Computed values

Crystal	Symmetry	Theory	Calculated band-gap energy [eV]
NH4Mg(HSO4)(SO4)·2H2O	P-1	DFT-HSE06	7.46